DFT results

Within r2SCAN+rVV10 with HSE06 band edges, a Li atom occupying a Pb lattice site (LiPb) in galena (PbS) (dopant-favourable growth limit, (Δμ_Li, Δμ_Pb) = (-2.27, -1.34) eV with respect to the elements) (remark: not checked against measurements) is found to have a charge-state -1 formation energy (E_F at the VB maximum) of 0.32 eV and a formation energy with the Fermi level at midgap of -0.09 eV.

Within r2SCAN with HSE06 band edges + a hydrogenic model with r2SCAN's band mass, an Y atom occupying a Zn lattice site (YZn) in zinc-blende ZnS (space group F-43m, #216) (dopant-favourable growth limit, (Δμ_Y, Δμ_Zn) = (-3.08, 0) eV with respect to the elements) (remark: not checked against measurements) is found to have a charge-state 0 formation energy (E_F at the VB maximum) of 2.88 eV.

A Ta atom occupying a Bi lattice site (TaBi) in alpha-Bi2Se3 (dopant-favourable growth limit, (Δμ_Ta, Δμ_Bi) = (-1.35, 0) eV with respect to the elements) was studied in r2SCAN+rVV10 with HSE06 band edges + a hydrogenic model with r2SCAN's band mass (remark: not checked against measurements), where its charge-state +1 formation energy (E_F at the VB maximum) equals 0.34 eV and its charge-state 0 formation energy (E_F at the VB maximum) equals 1.15 eV.

Within r2SCAN+rVV10 with HSE06 band edges, an Y atom occupying a Zn lattice site (YZn) in ordered Mg0.5Zn0.5Se (space group P-4m2, #115) (ordered phase of the alloy, optimal growth conditions for incorporation, chemical potentials of -3 eV (Y) and 0 eV (Zn) relative to their elemental references) (remark: not checked against measurements) is found to have a charge-state +1 formation energy (E_F at the VB maximum) of -0.69 eV, a charge-state -1 formation energy (E_F at the VB maximum) of 5.21 eV and a formation energy with the Fermi level at midgap of 0.78 eV.

A Re atom occupying a C lattice site (ReC) in Si2CN4 (space group Aea2, #41) (each chemical potential set to the energy per atom of the pure element) was studied in HSE06 (remark: a hybrid suits this metal reservoir poorly; not checked against measurements), where its charge-state -1 formation energy (E_F at the VB maximum) equals 6.78 eV, its charge-state -2 formation energy (E_F at the VB maximum) equals 11.40 eV and its charge-state -3 formation energy (E_F at the VB maximum) equals 16.07 eV.

A Cu interstitial defect (Cu_i) in ordered GeSe0.75S0.25 (space group P-1, #2) (chemically ordered alloy, elemental reservoirs (Δμ_i = 0 for all species)) was studied in HSE06 (remark: a lower state may be missing; not checked against measurements), where its charge-state +1 formation energy (E_F at the VB maximum) equals -0.14 eV.

Within r2SCAN with HSE06 band edges, a Ni interstitial defect (Ni_i) in cubic Sc2O3 (best-case growth conditions for incorporation, μ_Ni = 0 eV with the elemental standard state as zero) (remark: a lower state may be missing; not checked against measurements) is found to have a charge-state +3 formation energy (E_F at the VB maximum) of -3.75 eV, a charge-state +2 formation energy (E_F at the VB maximum) of -3.10 eV, a charge-state +1 formation energy (E_F at the VB maximum) of 0.01 eV, a charge-state 0 formation energy (E_F at the VB maximum) of 3.61 eV and a formation energy with the Fermi level at midgap of 2.59 eV.

A Mn atom occupying a Si lattice site (MnSi) in hafnon (HfSiO4) (dopant-favourable growth limit, (Δμ_Mn, Δμ_Si) = (-4, -7.1) eV with respect to the elements) was studied in r2SCAN with HSE06 band edges (remark: a lower state may be missing; not checked against measurements), where its charge-state +3 formation energy (E_F at the VB maximum) equals -1.32 eV.

Within HSE06, a Pd atom occupying a Ga lattice site (PdGa) in ordered Ga0.125Al0.875N (space group Cm, #8) (chemically ordered alloy, elemental reservoirs (Δμ_i = 0 for all species)) (remark: a hybrid suits this metal reservoir poorly; not checked against measurements) is found to have a charge-state -2 formation energy (E_F at the VB maximum) of 11.37 eV and a charge-state -3 formation energy (E_F at the VB maximum) of 15.71 eV.

Within r2SCAN with HSE06 band edges, Re on In's site in InAl3As4 (space group P-43m) (an ordered alloy, in the growth that favours it most, with chemical potentials relative to the elements of 0 eV for Re and -0.62 eV for In) (remark: not checked against measurements) is found to have a charge-state +3 formation energy (E_F at the VB maximum) of 2.47 eV, a charge-state +2 formation energy (E_F at the VB maximum) of 1.78 eV, a charge-state +1 formation energy (E_F at the VB maximum) of 2.10 eV, a charge-state 0 formation energy (E_F at the VB maximum) of 2.87 eV, a charge-state -1 formation energy (E_F at the VB maximum) of 4.77 eV and a charge-state -2 formation energy (E_F at the VB maximum) of 7.16 eV.

An Au interstitial defect (Au_i) in GeAsSe (space group Pnna, #52) (best-case growth conditions for incorporation, μ_Au = -0.03 eV with the elemental standard state as zero) was studied in r2SCAN+rVV10 with HSE06 band edges (remark: a lower state may be missing; not checked against measurements), where its charge-state +3 formation energy (E_F at the VB maximum) equals 0.18 eV, its charge-state +1 formation energy (E_F at the VB maximum) equals -0.23 eV, its charge-state 0 formation energy (E_F at the VB maximum) equals 1.92 eV, its charge-state -1 formation energy (E_F at the VB maximum) equals 3.37 eV and its formation energy with the Fermi level at midgap equals 0.90 eV.

Within r2SCAN with HSE06 band edges, a Be atom occupying a Ge lattice site (BeGe) in α-quartz GeO2 (dopant-favourable growth limit, (Δμ_Be, Δμ_Ge) = (-4.99, -3.08) eV with respect to the elements) (remark: not converged with the cell's size; not checked against measurements) is found to have a charge-state +3 formation energy (E_F at the VB maximum) of 0.19 eV and a charge-state +2 formation energy (E_F at the VB maximum) of 1.19 eV.

Sc on Sb's site in orthorhombic Sb2Se3 (space group Pnma) (on the 4c site with 5 Se neighbours at a mean 2.84 Å, in the growth that favours it most, with chemical potentials relative to the elements of -4.23 eV for Sc and 0 eV for Sb) was studied in r2SCAN+rVV10 with HSE06 band edges (remark: not checked against measurements), where its charge-state +2 formation energy (E_F at the VB maximum) equals 0.25 eV, its charge-state 0 formation energy (E_F at the VB maximum) equals 0.63 eV and its formation energy with the Fermi level at midgap equals 0.63 eV.

A Cu interstitial defect (Cu_i) in zinc-blende CdTe (space group F-43m, #216) (best-case growth conditions for incorporation, μ_Cu = 0 eV with the elemental standard state as zero) was studied in r2SCAN+rVV10 with HSE06 band edges (remark: a lower state may be missing; not checked against measurements), where its charge-state +1 formation energy (E_F at the VB maximum) equals 0.20 eV and its formation energy with the Fermi level at midgap equals 0.98 eV.

Within HSE06, a Bi atom occupying a S lattice site (BiS) in stibnite Sb2S3 (space group Pnma, #62) (Wyckoff 4c, CN = 3 (Sb), d_avg = 2.75 Å, μ_i = μ_i(elemental phase)) (remark: an unsure finite-size correction; not checked against measurements) is found to have a charge-state +7 formation energy (E_F at the VB maximum) of -1.87 eV.

Within r2SCAN with HSE06 band edges, an I atom occupying a P lattice site (IP) in ordered Ga0.75Al0.25P (space group P-43m, #215) (ordered phase of the alloy, optimal growth conditions for incorporation, chemical potentials of -1.06 eV (I) and -1.05 eV (P) relative to their elemental references) (remark: not converged with the cell's size; not checked against measurements) is found to have a charge-state +2 formation energy (E_F at the VB maximum) of 0.10 eV, a charge-state +1 formation energy (E_F at the VB maximum) of 1.97 eV, a charge-state 0 formation energy (E_F at the VB maximum) of 3.61 eV and a formation energy with the Fermi level at midgap of 2.39 eV.